Calculated properties

Pd2W (space group I4/mmm, #139) by linear response in LDA → highest Stoner factor 0.72